rev-vdW-DF2 gives CHNHC adsorbed on the Ir (111) facet (remark: this method missed its lab check) a formation energy (gas-phase references: CH$_4$, NH$_3$, H$_2$) of 2.66 eV.
RPBE//rev-vdW-DF2 predicts that CH$_3$N(C)CH$_2$ adsorbed on the Rh (111) facet (remark: the same calculation in rev-vdW-DF2 missed its lab check) has a formation energy (gas-phase references: CH$_4$, NH$_3$, H$_2$) of 4.41 eV.
RPBE//rev-vdW-DF2 gives SiHCl* on Ni/Si-terminated NiSi(111) (remark: the same calculation in rev-vdW-DF2 missed its lab check) a formation energy (gas-phase references: SiH$_4$, HCl, H$_2$) of -1.18 eV.
r²SCAN+rVV10//rev-vdW-DF2 gives CH$_2$C(CH)N on the Si-terminated (10$\bar{1}$2) surface of TaSi$_2$ (remark: the same calculation in rev-vdW-DF2 missed its lab check) a formation energy (gas-phase references: CH$_4$, NH$_3$, H$_2$) of 3.28 eV.
RPBE//rev-vdW-DF2 predicts that Al(CH3CH(CH2)CH3)2 adsorbed on Al/Co-terminated CoAl(110) (remark: the same calculation in rev-vdW-DF2 missed its lab check) has a formation energy E$_f$ with respect to solid aluminum and gaseous CH$_4$ and H$_2$ of 5.93 eV.
r²SCAN+rVV10//rev-vdW-DF2 predicts that the cyclo[CH(SiCl$_2$)CHCHCHCH] ring on the Ru/Si termination of CsCl-type RuSi(110) (remark: the same calculation in rev-vdW-DF2 missed its lab check) has a formation energy (gas-phase reference states: HCl, SiH$_4$, CH$_4$, H$_2$) of 2.58 eV.
r²SCAN predicts that substitutional F on the O site in amorphous In-Zn-O (In:Zn = 1:2) (O site originally coordinated by Zn (1.99 Å) and three In (2.17, 2.19, 2.35 Å), E$_F$ at the CBM, referenced to ½F$_2$ and ½O$_2$) (remark: a learned potential made the glass; not checked against measurements; one site in one model; in a larger cell the conduction band may take its electrons) has an E$_{form}$, charge state -1 of 1.48 eV.
HISS predicts that an O vacancy near the interface of amorphous Al2O3 on amorphous InGa3Zn2O8 (6.3 Å into the amorphous InGa3Zn2O8 from interface 1, at a site bonded to 1 Ga + 2 In + 1 Zn, Fermi level at the VBM of amorphous InGa3Zn2O8, against O2 molecules) (remark: one site in one model; a lower structure may be missing; not checked against measurements) has an E$_{form}$(q = +2) of -3.73 eV.